nickel diarsenide, (111) thin film, about 10 Å thick, with P for the outermost As; LDA; calculated band-gap energy: 0.00 eV